C18H4Cl4As4S4 (P-1) (-1.5% uniaxial strain along [001]) was studied in HSE06+D3(BJ), where its CBM effective mass equals 3.06 mₑ.

tetragonal Li₂CdSnS₄ (I4̄2m) was studied in DFT-PBEsol, where its CBM effective mass equals 0.24 mₑ.

Within DFT-r2SCAN, PbCd4Se5 (Imm2) (-4.5% uniaxial strain along [001]) is found to have a CBM effective mass of 0.53 mₑ.

triclinic CH₇Ga₃O (P1̄) (-1.2% biaxial strain parallel to (010)) was studied in HSE06+D3(BJ) (remark: doubtful), where its CBM effective mass equals 1.02 mₑ.

alpha-rhombohedral elemental boron ((112̄0)-plane biaxial strain: +2.4%, cell clamped out of plane) was studied in DFT-HSE06, where its CBM effective mass equals 0.57 mₑ. As measured, unstrained B (β-rhombohedral, R-3m) has an electron mass of 4.5 m_e.

Within DFT (LDA), titania(B) is found to have a CBM effective mass of 1.91 mₑ. Experimentally, TiO2 (anatase, I41/amd) has an electron mass of 1 m_e (approximate).

ilmenite-type ZnGeO3 (R-3) was studied in DFT-r2SCAN, where its CBM effective mass equals 0.25 mₑ.

Within DFT-r2SCAN, tetragonal Sr₄SnS₅ (I4/m) is found to have a CBM effective mass of 0.26 mₑ.

rhombohedral CdSnCl₆ (R3̄) was studied in optB86b-vdW, where its CBM effective mass equals 0.47 mₑ.

V2O5 (Pbam) (on the lattice of Ta2O5) was studied in GLLB-SC, where its CBM effective mass equals 1.05 mₑ.

Within LDA (VWN), monoclinic bismuth selenide iodide (P2₁/m) is found to have a CBM effective mass of 0.22 mₑ.

Mg6PbO8 (Fm-3m) was studied in DFT-r2SCAN, where its CBM effective mass equals 0.37 mₑ.